Simulation summary

Ti3Ta2C4 in C2/m | r2SCAN meta-GGA | surface formation energy of the most favourable termination of the easiest face at the C-rich extreme 2.01 J/m^2 | WF of the most easily formed facet in its most stable termination at the carbon-rich chemical potential limit 4.01 eV
CaPt3O6 in Cmmm | evGW0 | calculated VBM–CBM gap 1.15 eV
HgInPSe in Pmn2_1 | r2SCAN+rVV10 | magnetization M 0.00 μ_B/atom
ScNbNi2Sn2 in R3m, (11-20) facet | the study of adsorption in HSE06 (starting from r2SCAN+rVV10's structures) | adsorption energy E_ads of CO calculated with the HSE06 hybrid functional -2.30 eV
Gd3MgRu2 in P4/mmm | r2SCAN meta-GGA | compression modulus 63 GPa
Ta5Mo in P4/mmm, (111) facet | DFT-LDA | surface energy per unit area 3.01 J/m^2
HfPdGa in P-62m, (11-21) facet | the study of adsorption in HSE06 (starting from r2SCAN's structures) | E_ads(H) from HSE06 -0.984 eV
Ag2HgGeTe4 in I-4 | r2SCAN meta-GGA | mass density 6.42 g/cm^3 | signed distance to the hull of all other phases (positive above) -10 meV atom⁻¹ | cohesive energy per atom 2.52 eV atom⁻¹
ErCu4Be in P-6m2, (10-10) facet, slab: large | r2SCAN meta-GGA | *H2O adsorption energy ΔE from r2SCAN -1.02 eV | *NH3 adsorption energy ΔE from r2SCAN -1.07 eV | E_ads(H2O) − E_ads(NH3) (r2SCAN) 0.057 eV
BaCa2(CO3)2F2 in Cmcm | r2SCAN+rVV10 | compression modulus 70 GPa
CaTi(BO3)2 in R-3 | HSE06 hybrid DFT | calculated VBM–CBM gap 4.91 eV
CeCu2Si in Cmcm | r2SCAN meta-GGA | mass density 6.83 g/cm^3 | signed distance to the hull of all other phases (positive above) 50 meV atom⁻¹ | cohesive energy per atom 4.53 eV atom⁻¹ | N(EF) 0.76 per eV per atom
CdGe2Te3 in Immm | r2SCAN+rVV10 | G-modulus 31 GPa | Young's modulus 79 GPa
MgInGaO4 in Imma | HSE06 hybrid DFT | calculated minimum direct band gap 3.69 eV | mass density 5.74 g/cm^3 | signed distance to the hull of all other phases (positive above) 38 meV atom⁻¹
Fe5Ir7 in Cmmm, (041) facet | r2SCAN meta-GGA | surface energy per unit area 2.50 J/m^2
Sr2Ni in Pnma | r2SCAN meta-GGA | ΔHf 0.00 eV atom⁻¹